First-principles data

With DFT (PBEsol), we obtain for Sc3Nb4C3N4 (R-3m) a G-modulus of 193 GPa and an elastic modulus (E) of 468 GPa.